Simulation summary

With DFT (PBEsol), we obtain for K3Ag3P2 [R-3m] an atomic volume of 26 Å³ per atom. With DFT (PBEsol), we obtain for NbAlN2 [P3m1] an atomic volume of 12 Å³ per atom. Calculations on ordered GeS0.5Te0.5 [Cm] (+0.5% equibiaxial strain in (001)) with PET-MAD-S 1.6 (machine-learned potential) (remark: doubtful: it relaxed to a cell whose proportions differ from the given one's by over 8%) yield an atomic volume of 25 Å³ per atom. Calculations on Pt2AgCu [P4mm] with rev-vdW-DF2 yield an atomic volume of 15 Å³ per atom. With DFT (PBEsol), we obtain for MnSi2 [P6222] an atomic volume of 11 Å³ per atom. With rVV10, we obtain for ordered MoS0.75Se0.5Te0.75 [P3m1] an atomic volume of 22 Å³ per atom. Calculations on Cu2VTeS3 [Cm] with vdW-DF-cx yield an atomic volume of 22 Å³ per atom. Calculations on Ba2SrCdS4 [Cmmm] with PET-OMat-S (machine-learned potential) yield an atomic volume of 30 Å³ per atom. Calculations on FeBi2 [I4/mcm] with HISS (remark: doubtful) yield an atomic volume of 25 Å³ per atom. With r2SCAN meta-GGA, we obtain for CaPdAlSi2 [I-4m2] an atomic volume of 18 Å³ per atom. Calculations on Rh2IrSb [I4/mmm] with SevenNet-l3i5 (machine-learned potential) (remark: doubtful: it relaxed to a cell whose proportions differ from the given one's by over 8%) yield an atomic volume of 16 Å³ per atom. With HSE06 hybrid DFT, we obtain for AuSi [Immm] an atomic volume of 18 Å³ per atom. With DFT-LDA, we obtain for YSc2AlN4 [Pmmm] an atomic volume of 11 Å³ per atom. With r2SCAN+SOC, we obtain for Nb2AuC [P63/mmc] an atomic volume of 15 Å³ per atom. With AM05, we obtain for LaSc2Ga2 [I4/mmm] an atomic volume of 24 Å³ per atom. With PBE0-1/3+SOC, we obtain for RbBrF2 [P63/mmc] an atomic volume of 28 Å³ per atom.